{"compound": "TlSrSCl", "space_group": "R3m", "method": "PET-OMat-S (machine-learned potential)", "elastic stiffness c44 [GPa]": 4.77, "ν_VRH": 0.267, "longitudinal wave velocity of the polycrystalline aggregate [km s⁻¹]": 2.352, "polycrystalline transverse sound velocity [km s⁻¹]": 1.325, "ΘD (elastic) [K]": 137.6}
{"compound": "CsLaSe2", "space_group": "R-3m", "method": "PET-OMAD-S (machine-learned potential)", "elastic stiffness c44 [GPa]": 18.85, "ν_VRH": 0.307, "longitudinal wave velocity of the polycrystalline aggregate [km s⁻¹]": 3.174, "polycrystalline transverse sound velocity [km s⁻¹]": 1.674, "ΘD (elastic) [K]": 170.3}